DFT results

Task: estimate the HSE06 (partly with r²SCAN force constants) + T-matrix and Boltzmann transport result for a Sc-for-C substitution in 3C-SiC (defect charge +3, off-center Sc resembling an interstitial next to a vacancy, scattering by free carriers excluded, 1e20 defects per cm³) (remark: the same calculation in r2SCAN missed its lab check on dopants that give free carriers; the defect's scattering is probably a little low; from a small supercell, whose images affect the defect strongly; rough, as an atom is too loosely held to be harmonic).
Answer: κ_ph at T = 200 K 171 W m-1 K-1, κ_ph at T = 400 K 119 W m-1 K-1 and κ_ph at T = 600 K 93.4 W m-1 K-1